Simulation summary

lead zirconate titanate 50/50 (Pmm2), -1% (010) biaxial strain; PET-OMAD-S+D3(BJ) (machine-learned potential); elastic strain energy 1.858 meV/atom; mean biaxial stress (tension positive) -2.335 GPa
Cd₂AsI (P3m1), sheared by +1.5% between the [0001] and [11̄00] axes; revPBE+D3; elastic strain energy 0.023 meV/atom; shearing stress 0.006 GPa
wurtzite magnesium telluride (P6₃mc), (112̄0) in-plane biaxial strain of +2%, no out-of-plane cell relaxation; SCAN; elastic strain energy 6.871 meV/atom; mean biaxial stress (tension positive) 1.607 GPa
barium zirconium titanium oxide Ba₃ZrTi₂O₉ (P4mm), (001) in-plane biaxial strain of +2%, no out-of-plane cell relaxation; SevenNet-l3i5 (machine-learned potential); elastic strain energy 12.01 meV/atom; mean biaxial stress (tension positive) 6.551 GPa
magnesium scandium carbide MgSc₂C₂ (P6̄m2), -1% (0001) biaxial strain; DFT-PBE; elastic strain energy 2.590 meV/atom; mean biaxial stress (tension positive) -2.463 GPa
lithium copper titanium sulfide LiCuTi₄S₈ (F4̄3m), -1% uniaxial strain parallel to [111]; DFT (r2SCAN); elastic strain energy 0.565 meV/atom; longitudinal stress in uniaxial tension (+) or compression (−) -1.010 GPa
nevskite (BiSe) (P-3m1), -0.8% biaxial strain in the (0001) plane; PET-MAD-S 1.6+D3(BJ) (machine-learned potential); elastic strain energy 0.696 meV/atom; mean biaxial stress (tension positive) -0.466 GPa
Ge₅Si₃ (P3m1), +3% (0001) biaxial strain; GFN1-xTB (tight binding); elastic strain energy 18.93 meV/atom; mean biaxial stress (tension positive) 4.035 GPa
ScHfFe₄ intermetallic (F4̄3m), -3% (110) biaxial strain; PET-OMat-S (machine-learned potential); elastic strain energy 17.91 meV/atom; mean biaxial stress (tension positive) -7.010 GPa
Hf₃C₂N (C2/m), +2.25% (010) biaxial strain; DFT (r2SCAN) (remark: doubtful); elastic strain energy 22.06 meV/atom
CoNi3GeSi3 (Pm), +2% biaxial strain in the (001) plane; MACE-MPA-0 (machine-learned potential); elastic strain energy 7.221 meV/atom; mean biaxial stress (tension positive) 4.501 GPa
Cs₃Rb₂Br₂I₃ (I4/mmm), +2.4% uniaxial strain parallel to [001]; PET-OMAD-S (machine-learned potential); elastic strain energy 1.955 meV/atom; longitudinal stress in uniaxial tension (+) or compression (−) 0.494 GPa